Computed values

Compound, Case, Theory, Remark, Interaction energy at a separation of 0.45 Å [eV], Interaction energy at a separation of 0.5 Å [eV], Interaction energy at a separation of 0.6 Å [eV], Interaction energy at a separation of 0.7 Å [eV], Interaction energy at a separation of 0.8 Å [eV], Interaction energy at a separation of 0.9 Å [eV]
an isolated pair of neutral Al and Ti atoms, "lowest electronic state found, relative to the separate atoms", scalar-relativistic Hartree-Fock, not checked against measurements, 873.0, 644.6, 381.0, 247.0, 168.8, 112.2